DFT results

Within DD-r2SCAN, F on O's site in alpha-quartz SiO2 (P3221) (net spin 0 μB at charge +1 and 1 μB at charge 0) (remark: one charge is never the lowest (negative U); one vibration describes it poorly; such values missed their lab check) is found to have a SHR in charge state +1, from the geometry of charge state 0 of 55, an energy of the effective phonon mode at charge +1, 1D configuration coordinate for the +1/0 transition of 59 meV, an energy of the effective phonon mode at charge 0, 1D configuration coordinate for the +1/0 transition of 44 meV and a PL FWHM (0 K, hole capture, initial charge 0) of 0.69 eV.

Within r²SCAN, a vacancy on the hafnium sublattice in monoclinic hafnium dioxide (M_tot = 0 μ_B at q = 0, M_tot = 1 μ_B at q = -1) (remark: a lower electronic state was found; one vibration describes it poorly; such values missed their lab check) is found to have a SHR in charge state 0, from the geometry of charge state -1 of 29, an energy of the effective phonon mode at charge 0, 1D configuration coordinate for the 0/-1 transition of 50 meV, a SHR in charge state -1, from the geometry of charge state 0 of 130 and an energy of the effective phonon mode at charge -1, 1D configuration coordinate for the 0/-1 transition of 26 meV.

Within DD-r2SCAN, P on Si's site next to interstitial H in 4H-SiC (P63mc) (on the quasi-cubic site of Si, net spin 0 μB at charge +2 and 1 μB at charge +1, in a metastable form at charge +1) (remark: one charge is never the lowest (negative U); it has rearranged away from the named sites; the pair isn't bound at some charges; one vibration describes it poorly; such values missed their lab check) is found to have a SHR in charge state +2, from the geometry of charge state +1 of 15, an energy of the effective phonon mode at charge +2, 1D configuration coordinate for the +2/+1 transition of 53 meV, an energy of the effective phonon mode at charge +1, 1D configuration coordinate for the +2/+1 transition of 60 meV and a PL FWHM (0 K, hole capture, initial charge +1) of 0.34 eV.

Within HSE, a defect pair of boron at the silicon position and the hydrogen interstitial in beta-trisilicon tetranitride (P63/m, No. 176) (spin magnetic moments of 0 and 1 μB in charge states 0 and -1, respectively, metastable in charge state -1) (remark: it has rearranged away from the named sites; one charge is never the lowest (negative U); one vibration describes it poorly; from an extrapolated curve; such values missed their lab check) is found to have a SHR in charge state -1, from the geometry of charge state 0 of 9.5.

Within HISS, the cobalt interstitial in α-aluminium oxide (R-3c, No. 167) (M_tot = 0 μ_B at q = -1, M_tot = 1 μ_B at q = -2) (remark: a lower electronic state was found; one vibration describes it poorly; such values missed their lab check) is found to have a SHR in charge state -1, from the geometry of charge state -2 of 81, an energy of the effective phonon mode at charge -1, 1D configuration coordinate for the -1/-2 transition of 37 meV and an energy of the effective phonon mode at charge -2, 1D configuration coordinate for the -1/-2 transition of 42 meV.

Within DD-r2SCAN, S on O's site in InGaZnO4 (P2/m) (with its cations ordered, on the O site with 2 Ga + 2 Zn neighbours at a mean 2.03 Å, net spin 0 μB at charge +2 and 1 μB at charge +1, in a metastable form at charge +2) (remark: one charge is never the lowest (negative U); a lower electronic state was found; one vibration describes it poorly; from an extrapolated curve; such values missed their lab check) is found to have a SHR in charge state +1, from the geometry of charge state +2 of 150.

Arsenic at the gallium position in wurtzite gallium mononitride (M_tot = 1 μ_B at q = +1, M_tot = 0 μ_B at q = 0) was studied in r²SCAN (remark: one charge is never the lowest (negative U); one vibration describes it poorly; from an extrapolated curve; such values missed their lab check), where its SHR in charge state 0, from the geometry of charge state +1 equals 22.

Within DD-r2SCAN, carbon at the oxygen position in β-gallia (C2/m, No. 12) (3-coordinate O site, mean O–Ga bond length 1.87 Å, spin-only moments 0 μB (charge 0) and 1 μB (charge -1)) (remark: one vibration describes it poorly; from an extrapolated curve; such values missed their lab check) is found to have a SHR in charge state -1, from the geometry of charge state 0 of 86.

Within r²SCAN, Pd on Si's site next to interstitial H in diamond cubic Si (Fd-3m) (net spin 1 μB at charge 0 and 0 μB at charge -1) (remark: the spin is unsure; one vibration describes it poorly; such values missed their lab check) is found to have a SHR in charge state 0, from the geometry of charge state -1 of 4.8, an energy of the effective phonon mode at charge 0, 1D configuration coordinate for the 0/-1 transition of 29 meV, a SHR in charge state -1, from the geometry of charge state 0 of 6.1, an energy of the effective phonon mode at charge -1, 1D configuration coordinate for the 0/-1 transition of 23 meV and a PL FWHM (0 K, hole capture, initial charge -1) of 0.04 eV.